orthorhombic Hf5CoAs3 (Pnma, orthorhombic)
functional: DFT (r2SCAN)
net magnetic moment μ: 0.00 μ_B/atom

rhombohedral Gd7O12 (R-3, rhombohedral)
functional: DFT (r2SCAN)
net magnetic moment μ: 2.42 μ_B/atom

monoclinic La2Y2Ru (C2/m, monoclinic)
functional: DFT (r2SCAN)
net magnetic moment μ: 0.10 μ_B/atom

triclinic Li2PbNpCl8 (P-1, triclinic)
functional: r2SCAN+rVV10
net magnetic moment μ: 0.25 μ_B/atom

tetragonal Mn2CuGe (P4/mmm, tetragonal)
functional: DFT (r2SCAN)
net magnetic moment μ: 0.00 μ_B/atom

monoclinic Na2BaInF8 (P2/m, monoclinic)
functional: DFT (r2SCAN)
net magnetic moment μ: 0.00 μ_B/atom

Ba6Au2N (P21/c)
functional: DFT (r2SCAN)
net magnetic moment μ: 0.06 μ_B/atom

rhombohedral Mg3Co7B2 (R-3m, rhombohedral)
functional: DFT (r2SCAN)
net magnetic moment μ: 0.00 μ_B/atom

orthorhombic NaMnS2 (Pmn21, orthorhombic)
functional: DFT (r2SCAN)
net magnetic moment μ: 0.00 μ_B/atom

tetragonal CsKNp2O7 (P4/mmm, tetragonal)
functional: r2SCAN+U
net magnetic moment μ: 0.00 μ_B/atom

Ca2NiPd3 (R-3m)
functional: DFT (r2SCAN)
net magnetic moment μ: 0.05 μ_B/atom

tetragonal Rb5Au2I (I4/mcm, tetragonal)
functional: DFT (r2SCAN)
net magnetic moment μ: 0.12 μ_B/atom

MnPt9Al2 (P4/mmm)
functional: DFT (r2SCAN)
net magnetic moment μ: 0.38 μ_B/atom

orthorhombic Mg14ZrV (Amm2, orthorhombic)
functional: DFT (r2SCAN)
net magnetic moment μ: 0.00 μ_B/atom

monoclinic InVF3 (C2/m, monoclinic)
functional: r2SCAN+U+rVV10
net magnetic moment μ: 0.00 μ_B/atom

RaCuSi2O6 (I4/mmm)
functional: DFT (r2SCAN)
net magnetic moment μ: 0.00 μ_B/atom

NaPu(CO3)2 (Pmc21)
functional: DFT (r2SCAN)
net magnetic moment μ: 0.00 μ_B/atom

cubic Rb2InCrBr6 (Fm-3m, cubic)
functional: r2SCAN+U+rVV10
net magnetic moment μ: 0.00 μ_B/atom

monoclinic La2ZnGa2 (C2/m, monoclinic)
functional: DFT (r2SCAN)
net magnetic moment μ: 0.06 μ_B/atom

rhombohedral K4NaNp3O8 (R-3m, rhombohedral)
functional: r2SCAN+U
net magnetic moment μ: 0.62 μ_B/atom

tetragonal TiCoPt2 (P4/mmm, tetragonal)
functional: DFT (r2SCAN)
net magnetic moment μ: 0.00 μ_B/atom

MnTeO2 (R-3m)
functional: r2SCAN+U
net magnetic moment μ: 0.00 μ_B/atom

monoclinic K3PuF6 (P21/c, monoclinic)
functional: DFT (r2SCAN)
net magnetic moment μ: 0.50 μ_B/atom

cubic BaSrNbWO6 (F-43m, cubic)
functional: r2SCAN+U
net magnetic moment μ: 0.00 μ_B/atom